Simulation summary

TaV2S3Se3 (space group Cm), in the TaMo2S3Se3 lattice by r2SCAN+D3(BJ) -> theoretical band gap 0.0 eV
Sr2ZrPbO6 (space group I4/m), in the Sr2ZrRuO6 lattice by HSE06 hybrid DFT -> theoretical band gap 4.6 eV
ZnAl2GeN4 (space group Pm), on the lattice of ZnAl2SnN4 by DFT (PBEsol) -> theoretical band gap 1.1 eV
Co5Si6 (space group Immm) by r2SCAN+rVV10 -> theoretical band gap 0.0 eV
Tl2Cu2SnSe4 (space group C2/m) by HSE06 hybrid DFT -> theoretical band gap 0.0 eV
MgBi2Te4 (space group R-3m) by HSE06+D3(BJ) -> theoretical band gap 1.2 eV
CSe2 (space group Cmce), P = 4 GPa by HSE06+D3(BJ) -> theoretical band gap 1.5 eV
ScY2Ga2N5 (space group Imm2) by HSE06 hybrid DFT -> theoretical band gap 2.3 eV
Cu2CoSnS4 (space group Fmm2), -3% uniaxial deformation along [010] by HSE06 hybrid DFT -> theoretical band gap 1.1 eV
W3PtS6Se2 (space group P3m1) by GFN1-xTB (tight binding) -> theoretical band gap 0.0 eV
HfNb3O8 (space group R-3m) by DFT-LDA -> theoretical band gap 0.0 eV
Co3NiAl6 (space group Amm2) by HISS -> theoretical band gap 0.0 eV